amorphous In-Ga-Zn oxide (In:Ga:Zn = 5:1:3), In atom (with a share of the trapped electrons; neighbours O at 2.11, 2.16, 2.20 and 2.42 Å; nearest metal In at 2.92 Å; 1.77 Å from the defect) at an O vacancy (charge 0; the missing O was bonded to 3 In and 1 Zn; nearest metals In at 1.7 Å, In at 1.8 Å, In at 2.7 Å, Zn at 2.7 Å and In at 3.6 Å) by HSE06 ΔSCF on r2SCAN geometries (remark: not checked against measurements; a learned potential made the glass) → In 3d chemical shift in binding energy, referenced to the average of all In sites in the defect-free film -0.20 eV
c-indium sesquioxide, Ta-for-In substitution, charge +2, on the In site with 6 O at 2.13 to 2.23 Å, atom: In with 6 O at 2.15 to 2.31 Å, 3.4 Å from the defect by HSE06 ΔSCF on r2SCAN geometries (remark: such values missed their lab check, which had only other elements) → ΔEB(In 3d) relative to the same site in the perfect lattice 0.87 eV, In 3d binding energy minus its site-averaged value in the defect-free lattice 0.82 eV
amorphous In-Ga-Zn-O (In:Ga:Zn = 2:1:3), In atom (with a share of the trapped electrons; neighbours O at 2.08, 2.17, 2.21 and 2.29 Å; nearest metal In at 2.82 Å; 2.67 Å from the defect) at interstitial H (charge -1; as a hydroxyl; nearest metals Zn at 2.4 Å, Ga at 2.5 Å, In at 2.7 Å, In at 2.7 Å and In at 2.7 Å) by HSE06 ΔSCF on r2SCAN geometries (remark: not checked against measurements; a learned potential made the glass; metals trap two of the electrons, and in HSE06 such forms are almost never as stable as charge +1; includes a lasting rearrangement of the glass; without the cell's charged background, about 0.2 eV higher per unit of positive charge) → In 3d chemical shift in binding energy, referenced to the average of all In sites in the defect-free film -0.09 eV
a-InGaZnO4 obtained at a quenching rate of 3 K ps⁻¹, In atom (with a share of the trapped electrons; neighbours O at 2.13, 2.21, 2.24, 2.27 and 2.47 Å; nearest metal In at 2.84 Å; 5.51 Å from the defect) at an O vacancy holding one H (charge -1; as H on metal; the missing O was bonded to 1 In, 1 Ga and 2 Zn; nearest metals Zn at 1.6 Å, Zn at 1.9 Å, Ga at 2.2 Å, In at 2.6 Å and Ga at 3.0 Å) by r2SCAN ΔSCF (remark: not checked against measurements; a learned potential made the glass; metals trap two of the electrons, and in HSE06 such forms are almost never as stable as charge +1; without the cell's charged background, about 0.2 eV higher per unit of positive charge) → In 3d chemical shift in binding energy, referenced to the average of all In sites in the defect-free film -0.57 eV
non-crystalline Al2O3 layer over a non-crystalline InGaZn4O7 underlayer, In atom (bonded to 5 O at 2.04 to 2.50 Å; 4.6 Å into the amorphous InGaZn4O7 from the interface) in a stack by r2SCAN ΔSCF on HSE06 geometries (remark: atoms' shifts narrowly missed their lab check; one small model of the interface) → In 3d core-level shift with respect to the mean binding energy in the a-InGaZn4O7 interior 0.42 eV
amorphous In-Ga-Zn-O (In:Ga:Zn = 2:1:1), In atom (with a share of the trapped electrons; neighbours O at 2.11, 2.20, 2.23, 2.37 and 2.41 Å; nearest metal Ga at 2.87 Å; 1.83 Å from the defect) at an O vacancy (charge 0; the missing O was bonded to 1 In, 1 Ga and 1 Zn; nearest metals Ga at 1.4 Å, In at 1.8 Å, Zn at 2.0 Å, In at 3.6 Å and In at 3.8 Å) by LAK ΔSCF on r2SCAN geometries (remark: not checked against measurements; a learned potential made the glass) → In 3d chemical shift in binding energy, referenced to the average of all In sites in the defect-free film -0.47 eV
amorphous In-Ga-Zn oxide (In:Ga:Zn = 4:1:1), In atom (neighbours O at 2.07, 2.11, 2.16 and 2.21 Å; H at 1.80 Å; nearest metal Ga at 3.03 Å; 1.6 Å from the defect) at an O vacancy holding two H (charge +2; as one H on metal and a hydroxyl; the missing O was bonded to 2 In, 1 Ga and 1 Zn; nearest metals In at 1.6 Å, Ga at 2.4 Å, In at 2.5 Å, Zn at 2.8 Å and In at 3.7 Å) by LAK ΔSCF on r2SCAN geometries (remark: not checked against measurements; a learned potential made the glass; without the cell's charged background, about 0.2 eV higher per unit of positive charge) → In 3d chemical shift in binding energy, referenced to the average of all In sites in the defect-free film 0.05 eV
amorphous In-Ga-Zn-O (In:Ga:Zn = 10:1:1), In atom (neighbours O at 2.02, 2.09, 2.10 and 2.11 Å; nearest metal Zn at 3.36 Å; 2.11 Å from the defect) at an O vacancy (charge +2; the missing O was bonded to 3 In; nearest metals In at 2.1 Å, In at 2.3 Å, In at 2.5 Å, In at 2.9 Å and In at 3.4 Å) by LAK ΔSCF on r2SCAN geometries (remark: not checked against measurements; a learned potential made the glass; without the cell's charged background, about 0.2 eV higher per unit of positive charge) → In 3d chemical shift in binding energy, referenced to the average of all In sites in the defect-free film 0.65 eV
amorphous InZnO_x (In/Zn = 1/2), In atom (with a share of the trapped electrons; neighbours O at 2.13, 2.14, 2.25 and 2.31 Å; nearest metal In at 3.00 Å; 4.82 Å from the defect) at an O vacancy holding one H (charge -1; as H on metal; the missing O was bonded to 2 In and 2 Zn; nearest metals Zn at 1.9 Å, Zn at 2.0 Å, In at 2.2 Å, In at 2.4 Å and Zn at 3.3 Å) by LAK ΔSCF on r2SCAN geometries (remark: not checked against measurements; a learned potential made the glass; it may ionize in a larger cell; metals trap two of the electrons, and in HSE06 such forms are almost never as stable as charge +1; without the cell's charged background, about 0.2 eV higher per unit of positive charge) → In 3d chemical shift in binding energy, referenced to the average of all In sites in the defect-free film -0.71 eV
amorphous InZnO_x (In/Zn = 2/1), In atom (neighbours O at 2.11, 2.14, 2.20, 2.21, 2.22 and 2.28 Å; nearest metal In at 3.17 Å), quenched sample no. 2, free of defects by LAK ΔSCF on r2SCAN geometries (remark: not checked against measurements; a learned potential made the glass) → In 3d chemical shift in binding energy, referenced to the average of all In sites in the defect-free film 0.04 eV
amorphous InGaO_x (In/Ga = 3/1), In atom (neighbours O at 2.06, 2.07, 2.11, 2.19 and 2.26 Å; nearest metal Ga at 3.04 Å), quenched sample no. 4, free of defects by r2SCAN ΔSCF (remark: not checked against measurements; a learned potential made the glass) → In 3d chemical shift in binding energy, referenced to the average of all In sites in the defect-free film 0.14 eV
amorphous In-Ga-Zn-O (In:Ga:Zn = 5:1:6), In atom (with a share of the trapped electrons; neighbours O at 2.08, 2.12 and 2.17 Å; nearest metal Zn at 2.58 Å; 1.5 Å from the defect) at an O vacancy (charge 0; the missing O was bonded to 1 In and 3 Zn; nearest metals In at 1.5 Å, Zn at 1.8 Å, Zn at 1.9 Å, Zn at 2.6 Å and Zn at 3.0 Å) by LAK ΔSCF on r2SCAN geometries (remark: not checked against measurements; a learned potential made the glass) → In 3d chemical shift in binding energy, referenced to the average of all In sites in the defect-free film -0.32 eV